Pr$_3$RhTe$_4$(110) slab (Cc) / r2SCAN+rVV10 / surface energy per unit area: 0.85 J m-2
titanium tetranitrate (001) (P2$_{1}$/c) / r2SCAN+rVV10 / surface energy per unit area: 0.13 J m-2
BeCaGe (P4/nmm) / r2SCAN / ΔE$_{f}$: -0.45 eV/atom
Ba$_{7}$Sr$_{6}$HgO$_{28}$ (P$\bar{1}$) / HSE06 / calculated bandgap energy: 3.31 eV
TaPaRb$_{2}$O$_{6}$ (Imma) / r2SCAN / average volume per atom: 17.2 Å^3/atom
Ca2MgTeO6 (P-1), (10-1) surface / r2SCAN / surface energy per unit area: 1.00 J m-2
Y2Pd5Si2 (P4/mmm) / r2SCAN / average volume per atom: 17.1 Å^3/atom
PbMg4Zn14Sn3Te2O32 (C2) / r2SCAN / bulk modulus: 154 GPa
PbLa$_{6}$O$_{20}$P$_{4}$ ($\bar{2}$11) (P$\bar{1}$), against: InP / band alignment (HSE06, as a correction to r2SCAN) (remark: about 1.1 eV more on a face of like energy) / barrier height for electron injection from InP (HSE06): 2.79 eV
L10 MnPd (P4/mmm), (110) surface / RPBE / adsorption energy of atomic oxygen at the GGA-RPBE level: -0.15 eV / RPBE adsorption energy of CO: -0.69 eV / RPBE adsorption energy difference ΔE_O − ΔE_CO: 0.54 eV
Y$_{3}$O$_{3}$SeF (R$\bar{3}$m) / r2SCAN+rVV10 / net magnetic moment μ: 0.00 μB per atom
Rh$_{2}$Mn$_{9}$Te$_{9}$ (P$\bar{3}$) / r2SCAN (remark: the magnetic order is undecided) / net magnetic moment μ: 1.15 μB per atom
Bi$_{4}$Sr$_{3}$O$_{13}$ (R3m) / vdW-DF-cx / ΔE$_{f}$: -1.53 eV/atom
Cu$_{10}$Ge$_{3}$ (11$\bar{4}$) (C2/m) / the study of adsorption in HSE06 (starting from r2SCAN's structures) / HSE06 adsorption energy of H: -0.35 eV / HSE06 adsorption energy of S: -0.86 eV / ΔΔE_ads(H − S) from HSE06 hybrid DFT: 0.50 eV
AgAl3V2O10 (R-3m) / r2SCAN+rVV10 / crystal density: 4.14 g/cm^3 / decomposition energy ΔE$_{d}$ (compound minus competing phases): 102 meV per atom / energy of cohesion: 5.92 eV/atom
BaLa2O4 (Pnma), ion: Cu, by: interstitial, directions: 1 / a learned potential (on structures that it relaxed and DFT didn't) / MLFF-predicted migration energy E$_{m}$ of Cu_i along the easiest route: 1.17 eV